- intermetallic La3Cu2Au4 (space group C2/m): r²SCAN real part of the relative permittivity at 633 nm -9.2, imaginary part of the relative permittivity at 633 nm 6.8
- intermetallic Y4ZrAl5 (space group P4/mmm): r²SCAN shear modulus G 28.8 GPa, Young's modulus 76.1 GPa, Poisson coefficient 0.32, ρ_calc 4.28 g/cc, bulk modulus 70.9 GPa, universal anisotropy factor A_U 16
- SBT (SrBi2Ta2O9) (space group Cmc21): r2SCAN+rVV10 n(Bi 6s) per atom summed over filled states 1.6, centre of gravity of the occupied Bi 6s states with respect to the top of the valence band -8.39 eV, n(Bi 6p) per atom summed over filled states 1.4, centre of gravity of the occupied Bi 6p states with respect to the top of the valence band -3.50 eV, n(Ta 5d) per atom summed over filled states 2.3, centre of gravity of the occupied Ta 5d states with respect to the top of the valence band -3.70 eV
- D024 ThPd3: r²SCAN mean Th Bader volume 19.2 Å^3, mean Pd Bader volume 18.3 Å^3